Hf2Zr4FeSn2 (space group Amm2) / DFT-r2SCAN / mean distance from Hf to its 2 nearest neighbours 3.006 Å
Hf2ZrCo (space group Cmc21) / DFT-r2SCAN / mean distance from Hf to its 2 nearest neighbours 2.574 Å
Hf5ZrFeSn2 (space group Amm2) / DFT-r2SCAN / mean distance from Hf to its 2 nearest neighbours 2.818 Å